trigonal InAlW2O8 [P-3m1] / PBEsol / shear modulus (Hill average) 26.13 GPa / Young's modulus (Hill average) 65.57 GPa / elastic constant C11 130.7 GPa / elastic constant C12 59.64 GPa / elastic constant C13 19.16 GPa
tetragonal LaNd2SnO [P4/mmm], biaxially strained by -2% in the (001) plane / PBEsol+SOC (remark: doubtful: the cells may be in different spin or electronic states, so their differences needn't come from the stated change) / net magnetic moment 1.5 μB/atom
hexagonal HfPdNiAl [P-6m2] / rSCAN / formation energy -0.7 eV/atom
monoclinic KAg2AuS2 [C2/c] / LDA / theoretical smallest direct gap 1.510 eV
Ca6MoW3O18 [R3] / HSE06 / theoretical smallest direct gap 4.620 eV
trigonal Ca6SbP5 [P31m] / B3PW91 / theoretical band gap 1.3 eV
tetragonal GdCr2Ge2 [I4/mmm] / HSE06 / net magnetic moment 1.4 μB/atom
orthorhombic Nb2Co2Al [Immm] / SevenNet-0 (machine-learned potential) / lowest optical phonon at the zone centre (negative if imaginary) 56.19 cm⁻¹
orthorhombic SrYCuS2Se [Cmcm] / r²SCAN / theoretical smallest direct gap 1.601 eV
CaOF [C2/m], +3.6% biaxial strain in the (001) plane / HSE06 / longest distance from Ca to its first shell of neighbours 2.494 Å / strain normal to the (001) plane -3.337 %
rhombohedral Sr2PdAl [R3m] / AM05 / density of states within about 0.2 eV of the Fermi level 0.816 states/eV per atom / mean Fermi velocity 4.113 10⁵ m/s
trigonal KHgTlCl6 [P312] / PET-OMAD-S (machine-learned potential) / volume 30 Å³/atom
rhombohedral Ti3CrTe6 [R-3] / PBEsol+SOC / net magnetic moment 0.4 μB/atom
trigonal Nb2Ta3Mo4 [P-3m1] / r²SCAN / volume 17 Å³/atom
trigonal NaMgBiI6 [P312] / PBEsol / bulk modulus 15 GPa
orthorhombic LaZr2Sn [Cmcm] / PBEsol / bulk modulus 66 GPa
orthorhombic LaZr2Si [Cmcm] / r²SCAN / density 5.837 g/cm³ / mean distance to the nearest neighbour 3.003 Å / lattice constant a 4.306 Å / lattice constant b 21.43 Å / lattice constant c 4.309 Å / mean distance from the Si site to its 9 nearest neighbours 3.101 Å
tetragonal CaHgGe [P4/nmm] / PET-MAD-S 1.6 (machine-learned potential) / shear modulus (Hill average) 22.39 GPa / Young's modulus (Hill average) 58.25 GPa / energy relative to the P63/mmc structure 89.16 meV/atom / Poisson's ratio (Hill average) 0.301 / longitudinal speed of sound in a polycrystal 3.301 km/s / transverse speed of sound in a polycrystal 1.762 km/s
monoclinic SrGaTaO5 [C2/c] / LAK (remark: doubtful: it includes the strain energy of another functional's geometry) / formation energy -3.1 eV/atom
monoclinic Mn3TeO8 [P2] / PBEsol / net magnetic moment 0.7 μB/atom
orthorhombic Li3NbS2Se2 [Cmm2], biaxially strained by -0.8% in the (100) plane / SOGGA / volume 28 Å³/atom
trigonal InPbGaF6 [P312] / PBEsol / onset of strong absorption (10 per μm) 3.593 eV / reflectance at 589 nm 9.199 % / refractive index at 589 nm 1.871 / extinction coefficient at 589 nm 0.000 / extinction coefficient at 193 nm 0.660
orthorhombic Mg2ZrTaN4 [Imma], Imma ordering, 46% unlike pairs / HSE06 / theoretical band gap 0.0 eV
trigonal TlNiScF6 [P312] / TPSS (remark: doubtful: it includes the strain energy of another functional's geometry) / formation energy -2.7 eV/atom
TiAu2 [P6/mmm] / PBEsol / density 14.58 g/cm³ / mean distance to the nearest neighbour 2.685 Å / lattice constant a 4.611 Å / lattice constant c 2.732 Å / mean distance from the Ti site to its 14 nearest neighbours 2.955 Å
cubic NpCo2 [Fd-3m], biaxially strained by +2.25% in the (001) plane / MS-PBEl / net magnetic moment 0.6 μB/atom
Mg2Pt2ZnIn [P-4m2] / MACE-MPA-0 (machine-learned potential) / volume 20 Å³/atom
orthorhombic CrRu3Co2 [Amm2] / PBEsol / formation energy 0.0 eV/atom
ScNi2Pt2Au [Imm2], +2.4% biaxial strain in the (001) plane / PBEsol (remark: doubtful) / energy relative to the unstrained cell 14.28 meV/atom
cubic DyAuPb [F-43m] / r²SCAN / density of states within about 0.2 eV of the Fermi level 2.636 states/eV per atom / mean Fermi velocity 0.561 10⁵ m/s / spin polarisation near the Fermi level -92.79 % / largest spin moment on one atom 4.660 μB
cubic Cd3HgTe4 [Pm-3m] / r²SCAN / volume 28 Å³/atom
triclinic Lu4Sc2IrO12 [P1] / r²SCAN+rVV10 (remark: doubtful: it includes the strain energy of another functional's geometry) / formation energy -3.3 eV/atom